Simulation summary

- gaseous SnH3(tBu), name: (tert-butyl)trihydridotin: binary-encounter-Bethe (BEB) theory on G0W0 levels//ωB97X-D3(BJ) (remark: not checked against measurements) electron-impact total ionization cross section (TICS) at 10 eV 0.0840 Å², electron-impact total ionization cross section (TICS) at 12 eV 0.573 Å², electron-impact total ionization cross section (TICS) at 15 eV 2.63 Å², electron-impact total ionization cross section (TICS) at 20 eV 6.89 Å², electron-impact total ionization cross section (TICS) at 30 eV 12.6 Å², electron-impact total ionization cross section (TICS) at 50 eV 16.7 Å²
- gaseous Al(OMe), name: methoxoaluminium: binary-encounter-Bethe (BEB) theory on G0W0 levels//ωB97X-D3(BJ) (remark: not checked against measurements) electron-impact total ionization cross section (TICS) at 10 eV 0.329 Å², electron-impact total ionization cross section (TICS) at 12 eV 1.06 Å², electron-impact total ionization cross section (TICS) at 15 eV 2.22 Å², electron-impact total ionization cross section (TICS) at 20 eV 4.08 Å², electron-impact total ionization cross section (TICS) at 30 eV 6.45 Å², electron-impact total ionization cross section (TICS) at 50 eV 8.12 Å²
- gaseous PH2(SMe), name: (methanethiolato)phosphine: binary-encounter-Bethe (BEB) theory on G0W0 levels//ωB97X-D3(BJ) (remark: not checked against measurements) electron-impact total ionization cross section (TICS) at 10 eV 0.121 Å², electron-impact total ionization cross section (TICS) at 12 eV 0.924 Å², electron-impact total ionization cross section (TICS) at 15 eV 2.45 Å², electron-impact total ionization cross section (TICS) at 20 eV 5.31 Å², electron-impact total ionization cross section (TICS) at 30 eV 9.08 Å², electron-impact total ionization cross section (TICS) at 50 eV 11.6 Å²
- gaseous GeCl3(NHtBu), name: (tert-butylamino)trichlorogermane: binary-encounter-Bethe (BEB) theory on G0W0 levels//ωB97X-D3(BJ) (remark: not checked against measurements) electron-impact total ionization cross section (TICS) at 10 eV 0.0267 Å², electron-impact total ionization cross section (TICS) at 12 eV 0.334 Å², electron-impact total ionization cross section (TICS) at 15 eV 3.12 Å², electron-impact total ionization cross section (TICS) at 20 eV 9.44 Å², electron-impact total ionization cross section (TICS) at 30 eV 18.3 Å², electron-impact total ionization cross section (TICS) at 50 eV 25.5 Å²
- gaseous Se(NH2)(NEt2), name: amido(diethylamido)selenium: binary-encounter-Bethe (BEB) theory on Hartree-Fock orbitals with an ωB97M-V threshold (remark: not checked against measurements) electron-impact total ionization cross section (TICS) at 10 eV 0.420 Å², electron-impact total ionization cross section (TICS) at 12 eV 1.20 Å², electron-impact total ionization cross section (TICS) at 15 eV 2.97 Å², electron-impact total ionization cross section (TICS) at 20 eV 6.99 Å², electron-impact total ionization cross section (TICS) at 30 eV 13.1 Å², electron-impact total ionization cross section (TICS) at 50 eV 18.1 Å²
- gaseous Me-amd, name: the neutral radical of the N,N'-dimethylacetamidinato ligand: binary-encounter-Bethe (BEB) theory on Hartree-Fock orbitals with an ωB97M-V threshold (remark: not checked against measurements) electron-impact total ionization cross section (TICS) at 10 eV 0.134 Å², electron-impact total ionization cross section (TICS) at 12 eV 0.526 Å², electron-impact total ionization cross section (TICS) at 15 eV 1.49 Å²
- gaseous GeBr3, name: tribromogermyl radical: binary-encounter-Bethe (BEB) theory on G0W0 levels//ωB97X-D3(BJ) (remark: not checked against measurements) electron-impact total ionization cross section (TICS) at 10 eV 0.0813 Å², electron-impact total ionization cross section (TICS) at 12 eV 0.848 Å², electron-impact total ionization cross section (TICS) at 15 eV 3.75 Å², electron-impact total ionization cross section (TICS) at 20 eV 8.02 Å², electron-impact total ionization cross section (TICS) at 30 eV 13.0 Å², electron-impact total ionization cross section (TICS) at 50 eV 16.1 Å²
- gaseous Te(NH2)(NHtBu), name: amido(tert-butylamido)tellurium: binary-encounter-Bethe (BEB) theory on Hartree-Fock orbitals with an ωB97M-V threshold (remark: not checked against measurements) electron-impact total ionization cross section (TICS) at 10 eV 0.702 Å², electron-impact total ionization cross section (TICS) at 12 eV 1.61 Å², electron-impact total ionization cross section (TICS) at 15 eV 3.59 Å², electron-impact total ionization cross section (TICS) at 20 eV 7.86 Å², electron-impact total ionization cross section (TICS) at 30 eV 14.1 Å², electron-impact total ionization cross section (TICS) at 50 eV 19.1 Å²
- gaseous OsH2, name: osmium dihydride: binary-encounter-Bethe (BEB) theory on Hartree-Fock orbitals with an ωB97M-V threshold (remark: not checked against measurements) electron-impact total ionization cross section (TICS) at 10 eV 0.241 Å², electron-impact total ionization cross section (TICS) at 12 eV 0.824 Å²
- gaseous TiHF2, name: difluorohydridotitanium: binary-encounter-Bethe (BEB) theory on G0W0 levels//ωB97X-D3(BJ) (remark: not checked against measurements) electron-impact total ionization cross section (TICS) at 10 eV 0.0199 Å², electron-impact total ionization cross section (TICS) at 12 eV 0.157 Å², electron-impact total ionization cross section (TICS) at 15 eV 0.561 Å², electron-impact total ionization cross section (TICS) at 20 eV 1.80 Å², electron-impact total ionization cross section (TICS) at 30 eV 3.67 Å², electron-impact total ionization cross section (TICS) at 50 eV 5.41 Å²
- gaseous CoOI, name: iodooxocobalt: binary-encounter-Bethe (BEB) theory on G0W0 levels//ωB97X-D3(BJ) (remark: not checked against measurements) electron-impact total ionization cross section (TICS) at 10 eV 0.00199 Å², electron-impact total ionization cross section (TICS) at 12 eV 0.773 Å², electron-impact total ionization cross section (TICS) at 15 eV 2.37 Å², electron-impact total ionization cross section (TICS) at 20 eV 4.65 Å², electron-impact total ionization cross section (TICS) at 30 eV 7.50 Å², electron-impact total ionization cross section (TICS) at 50 eV 9.61 Å²
- gaseous RuCp(SiH3)(CO)2, name: dicarbonyl(cyclopentadienyl)(silyl)ruthenium: binary-encounter-Bethe (BEB) theory on G0W0 levels//ωB97X-D3(BJ) (remark: not checked against measurements) electron-impact total ionization cross section (TICS) at 10 eV 0.486 Å², electron-impact total ionization cross section (TICS) at 12 eV 1.87 Å², electron-impact total ionization cross section (TICS) at 15 eV 4.74 Å², electron-impact total ionization cross section (TICS) at 20 eV 10.6 Å², electron-impact total ionization cross section (TICS) at 30 eV 19.3 Å², electron-impact total ionization cross section (TICS) at 50 eV 26.4 Å²
- gaseous Mn(OH)(hfac), name: (hexafluoroacetylacetonato)(hydroxo)manganese: binary-encounter-Bethe (BEB) theory on Hartree-Fock orbitals with an ωB97M-V threshold (remark: not checked against measurements) electron-impact total ionization cross section (TICS) at 10 eV 0.00784 Å², electron-impact total ionization cross section (TICS) at 12 eV 0.199 Å², electron-impact total ionization cross section (TICS) at 15 eV 0.911 Å², electron-impact total ionization cross section (TICS) at 20 eV 2.85 Å², electron-impact total ionization cross section (TICS) at 30 eV 8.30 Å², electron-impact total ionization cross section (TICS) at 50 eV 14.9 Å²
- gaseous Hf(SiMe3)Cl3, name: trichloro(trimethylsilyl)hafnium: binary-encounter-Bethe (BEB) theory on G0W0 levels//ωB97X-D3(BJ) (remark: not checked against measurements) electron-impact total ionization cross section (TICS) at 10 eV 0.265 Å², electron-impact total ionization cross section (TICS) at 12 eV 0.915 Å², electron-impact total ionization cross section (TICS) at 15 eV 4.27 Å², electron-impact total ionization cross section (TICS) at 20 eV 11.3 Å², electron-impact total ionization cross section (TICS) at 30 eV 20.4 Å², electron-impact total ionization cross section (TICS) at 50 eV 26.9 Å²
- gaseous GaHI, name: hydridoiodogallium: binary-encounter-Bethe (BEB) theory on G0W0 levels//ωB97X-D3(BJ) (remark: not checked against measurements) electron-impact total ionization cross section (TICS) at 10 eV 0.265 Å², electron-impact total ionization cross section (TICS) at 12 eV 1.42 Å², electron-impact total ionization cross section (TICS) at 15 eV 3.23 Å², electron-impact total ionization cross section (TICS) at 20 eV 5.61 Å², electron-impact total ionization cross section (TICS) at 30 eV 8.19 Å², electron-impact total ionization cross section (TICS) at 50 eV 9.60 Å²
- gaseous Ga(NEt2), name: (diethylamido)gallium: binary-encounter-Bethe (BEB) theory on G0W0 levels//ωB97X-D3(BJ) (remark: not checked against measurements) electron-impact total ionization cross section (TICS) at 10 eV 0.711 Å², electron-impact total ionization cross section (TICS) at 12 eV 1.47 Å², electron-impact total ionization cross section (TICS) at 15 eV 3.33 Å², electron-impact total ionization cross section (TICS) at 20 eV 7.23 Å², electron-impact total ionization cross section (TICS) at 30 eV 12.7 Å², electron-impact total ionization cross section (TICS) at 50 eV 17.1 Å²
- gaseous W(O)Et4, name: tetraethyloxotungsten: binary-encounter-Bethe (BEB) theory on G0W0 levels//ωB97X-D3(BJ) (remark: not checked against measurements) electron-impact total ionization cross section (TICS) at 10 eV 0.353 Å², electron-impact total ionization cross section (TICS) at 12 eV 1.37 Å², electron-impact total ionization cross section (TICS) at 15 eV 4.90 Å², electron-impact total ionization cross section (TICS) at 20 eV 12.4 Å², electron-impact total ionization cross section (TICS) at 30 eV 22.9 Å², electron-impact total ionization cross section (TICS) at 50 eV 31.0 Å²
- gaseous Mg(OH)(acac), name: (acetylacetonato)(hydroxo)magnesium: binary-encounter-Bethe (BEB) theory on G0W0 levels//ωB97X-D3(BJ) (remark: not checked against measurements) electron-impact total ionization cross section (TICS) at 10 eV 0.120 Å², electron-impact total ionization cross section (TICS) at 12 eV 0.875 Å², electron-impact total ionization cross section (TICS) at 15 eV 2.53 Å², electron-impact total ionization cross section (TICS) at 20 eV 6.66 Å², electron-impact total ionization cross section (TICS) at 30 eV 12.9 Å², electron-impact total ionization cross section (TICS) at 50 eV 18.4 Å²
- gaseous SiF(OH)2, name: fluorodihydroxosilicon: binary-encounter-Bethe (BEB) theory on G0W0 levels//ωB97X-D3(BJ) (remark: not checked against measurements) electron-impact total ionization cross section (TICS) at 10 eV 0.0635 Å², electron-impact total ionization cross section (TICS) at 12 eV 0.220 Å², electron-impact total ionization cross section (TICS) at 15 eV 0.624 Å², electron-impact total ionization cross section (TICS) at 20 eV 1.96 Å², electron-impact total ionization cross section (TICS) at 30 eV 4.36 Å², electron-impact total ionization cross section (TICS) at 50 eV 6.70 Å²
- gaseous Ru(CO)5, name: pentacarbonylruthenium: binary-encounter-Bethe (BEB) theory on G0W0 levels//ωB97X-D3(BJ) (remark: not checked against measurements) electron-impact total ionization cross section (TICS) at 10 eV 0.431 Å², electron-impact total ionization cross section (TICS) at 12 eV 1.23 Å², electron-impact total ionization cross section (TICS) at 15 eV 2.41 Å², electron-impact total ionization cross section (TICS) at 20 eV 5.83 Å², electron-impact total ionization cross section (TICS) at 30 eV 12.1 Å², electron-impact total ionization cross section (TICS) at 50 eV 18.0 Å²
- gaseous TiEt4, name: tetraethyltitanium: binary-encounter-Bethe (BEB) theory on G0W0 levels//ωB97X-D3(BJ) (remark: not checked against measurements) electron-impact total ionization cross section (TICS) at 10 eV 0.557 Å², electron-impact total ionization cross section (TICS) at 12 eV 1.70 Å², electron-impact total ionization cross section (TICS) at 15 eV 4.97 Å², electron-impact total ionization cross section (TICS) at 20 eV 11.9 Å², electron-impact total ionization cross section (TICS) at 30 eV 21.6 Å², electron-impact total ionization cross section (TICS) at 50 eV 28.8 Å²
- gaseous MnH(CO)4, name: tetracarbonylhydridomanganese: binary-encounter-Bethe (BEB) theory on G0W0 levels//ωB97X-D3(BJ) (remark: not checked against measurements) electron-impact total ionization cross section (TICS) at 10 eV 0.259 Å², electron-impact total ionization cross section (TICS) at 12 eV 0.825 Å², electron-impact total ionization cross section (TICS) at 15 eV 1.69 Å², electron-impact total ionization cross section (TICS) at 20 eV 4.39 Å², electron-impact total ionization cross section (TICS) at 30 eV 9.41 Å², electron-impact total ionization cross section (TICS) at 50 eV 14.2 Å²
- gaseous Rh(C2H4)(CO), name: carbonyl(ethylene)rhodium: binary-encounter-Bethe (BEB) theory on Hartree-Fock orbitals with an ωB97M-V threshold (remark: not checked against measurements) electron-impact total ionization cross section (TICS) at 10 eV 0.401 Å², electron-impact total ionization cross section (TICS) at 12 eV 1.17 Å²
- gaseous BMeF, name: fluoro(methyl)boron: binary-encounter-Bethe (BEB) theory on G0W0 levels//ωB97X-D3(BJ) (remark: not checked against measurements) electron-impact total ionization cross section (TICS) at 10 eV 0.135 Å², electron-impact total ionization cross section (TICS) at 12 eV 0.316 Å², electron-impact total ionization cross section (TICS) at 15 eV 0.608 Å², electron-impact total ionization cross section (TICS) at 20 eV 1.78 Å², electron-impact total ionization cross section (TICS) at 30 eV 3.74 Å², electron-impact total ionization cross section (TICS) at 50 eV 5.49 Å²
- gaseous CoCl2(OMe2), name: dichloro(dimethyl ether)cobalt: binary-encounter-Bethe (BEB) theory on Hartree-Fock orbitals with an ωB97M-V threshold (remark: not checked against measurements; Hartree-Fock's electronic state differs from DFT's, so it's rougher) electron-impact total ionization cross section (TICS) at 10 eV 0.0170 Å², electron-impact total ionization cross section (TICS) at 12 eV 0.288 Å²
- gaseous WCl5(OMe2), name: pentachloro(dimethyl ether)tungsten: binary-encounter-Bethe (BEB) theory on G0W0 levels//ωB97X-D3(BJ) (remark: not checked against measurements) electron-impact total ionization cross section (TICS) at 10 eV 0.142 Å², electron-impact total ionization cross section (TICS) at 12 eV 1.00 Å², electron-impact total ionization cross section (TICS) at 15 eV 4.73 Å², electron-impact total ionization cross section (TICS) at 20 eV 12.0 Å², electron-impact total ionization cross section (TICS) at 30 eV 21.7 Å², electron-impact total ionization cross section (TICS) at 50 eV 29.3 Å²
- gaseous nBuSH, name: 1-butanethiol: binary-encounter-Bethe (BEB) theory on G0W0 levels//ωB97X-D3(BJ) (remark: not checked against measurements) electron-impact total ionization cross section (TICS) at 10 eV 0.148 Å², electron-impact total ionization cross section (TICS) at 12 eV 0.606 Å², electron-impact total ionization cross section (TICS) at 15 eV 2.35 Å², electron-impact total ionization cross section (TICS) at 20 eV 6.07 Å², electron-impact total ionization cross section (TICS) at 30 eV 11.4 Å², electron-impact total ionization cross section (TICS) at 50 eV 15.4 Å²
- gaseous GeH2Cl, name: chlorogermyl radical: binary-encounter-Bethe (BEB) theory on G0W0 levels//ωB97X-D3(BJ) (remark: not checked against measurements) electron-impact total ionization cross section (TICS) at 10 eV 0.108 Å², electron-impact total ionization cross section (TICS) at 12 eV 0.398 Å², electron-impact total ionization cross section (TICS) at 15 eV 1.60 Å², electron-impact total ionization cross section (TICS) at 20 eV 3.69 Å², electron-impact total ionization cross section (TICS) at 30 eV 6.31 Å², electron-impact total ionization cross section (TICS) at 50 eV 7.97 Å²
- gaseous SeH(SMe), name: hydrido(methanethiolato)selenium: binary-encounter-Bethe (BEB) theory on Hartree-Fock orbitals with an ωB97M-V threshold (remark: not checked against measurements) electron-impact total ionization cross section (TICS) at 10 eV 0.277 Å²
- gaseous TiOBr, name: bromooxotitanium: binary-encounter-Bethe (BEB) theory on G0W0 levels//ωB97X-D3(BJ) (remark: not checked against measurements) electron-impact total ionization cross section (TICS) at 10 eV 0.0586 Å², electron-impact total ionization cross section (TICS) at 12 eV 0.693 Å², electron-impact total ionization cross section (TICS) at 15 eV 2.45 Å², electron-impact total ionization cross section (TICS) at 20 eV 4.79 Å², electron-impact total ionization cross section (TICS) at 30 eV 7.59 Å², electron-impact total ionization cross section (TICS) at 50 eV 9.64 Å²
- gaseous As(OEt), name: ethoxoarsenic: binary-encounter-Bethe (BEB) theory on G0W0 levels//ωB97X-D3(BJ) (remark: not checked against measurements) electron-impact total ionization cross section (TICS) at 10 eV 0.355 Å², electron-impact total ionization cross section (TICS) at 12 eV 0.915 Å², electron-impact total ionization cross section (TICS) at 15 eV 2.15 Å², electron-impact total ionization cross section (TICS) at 20 eV 4.66 Å², electron-impact total ionization cross section (TICS) at 30 eV 8.26 Å², electron-impact total ionization cross section (TICS) at 50 eV 11.1 Å²
- gaseous AgCl(NH3), name: amminechlorosilver: binary-encounter-Bethe (BEB) theory on G0W0 levels//ωB97X-D3(BJ) (remark: not checked against measurements) electron-impact total ionization cross section (TICS) at 10 eV 0.313 Å², electron-impact total ionization cross section (TICS) at 12 eV 1.27 Å², electron-impact total ionization cross section (TICS) at 15 eV 3.19 Å², electron-impact total ionization cross section (TICS) at 20 eV 5.96 Å², electron-impact total ionization cross section (TICS) at 30 eV 9.76 Å², electron-impact total ionization cross section (TICS) at 50 eV 12.8 Å²